Computed values

Crystal  Space group  System  Theory  Remark  Solution energy (Sc-rich, V from bulk V) [eV]  Solution energy (Al-rich, V from bulk V) [eV]
cubic ScAl  Pm-3m  vanadium substitutional on scandium, chemical potentials bounded by the elemental phases or spontaneous vacancy formation, competing compounds not considered  optB86b-vdW on r²SCAN geometries  not checked against measurements  1.53  0.58